MACE-MPA-0 (machine-learned potential) gives IrRh5Si4 (C2/m) a mean atomic volume of 14 Å³ per atom. DFT (PBEsol) predicts that CaZrPt2 (P4/mmm) has a mean atomic volume of 20 Å³ per atom. DFT (r2SCAN) gives NaSnS2 (R-3m) a mean atomic volume of 22 Å³ per atom. DFT (r2SCAN) predicts that Nb2Se5 (C2/m) (remark: doubtful: it relaxed to a cell whose proportions differ from the given one's by over 8%) has a mean atomic volume of 33 Å³ per atom.